{"compound": "hexagonal elemental ruthenium", "space_group": "P6₃/mmc", "system": "vacancy-mediated jump of one Ir solute atom into an adjacent vacant Ru site, 2.7 Å hop along (1, 1, 0) in fractional coordinates", "method": "RPBE", "remark": "not checked against measurements", "migration energy Em [eV]": 2.36}
{"compound": "clean copper (111) surface", "system": "reaction [C6H13S]* + HfCp(NMe2)3 → NMe2* + [C6H13S]Hf(C5H5)(NMe2)2 (HfCp(NMe2)3 = (cyclopentadienyl)tris(dimethylamido)hafnium) at a full inhibitor layer of hexanethiol (bound by HexSH → C6H13S* + ½ H2; 6.1 per nm²), less one molecule per cell,, slab cell with a surface area of 1.48 nm²", "method": "optB88-vdW//r²SCAN+rVV10", "remark": "not checked against measurements; a lower path may exist; a surface atom is drawn up, over an unknown barrier; an inhibitor lifts off the surface, over an unknown barrier; from a constrained structure, not a true saddle", "apparent barrier (transition state vs. separated reactants) [eV]": 4.77, "activation energy Ea referenced to the adsorbed state [eV]": 5.60}
{"compound": "tetragonal rutile tin(IV) oxide", "system": "point defect Ga_Sn, charge state -1, free-carrier scattering neglected, defect concentration 1 × 10²⁰ cm⁻³, directionally averaged", "method": "r²SCAN + T-matrix and Boltzmann transport", "remark": "this method missed its lab check on dopants that give free carriers; the defect's scattering is probably a little low", "phonon thermal conductivity at 300 K with defect-induced force-constant changes but no mass difference [W/(m K)]": 42.2}
{"compound": "alpha-quartz silicon(IV) oxide", "space_group": "P3₂21", "system": "C_Si–Naᵢ, charge +1, C1 symmetry, local vibrational mode: the 3rd highest of 5, in a phonon gap", "method": "RPBE at r²SCAN's lattice", "remark": "its lab check passed, but had no case like this", "harmonic frequency [cm⁻¹]": 915}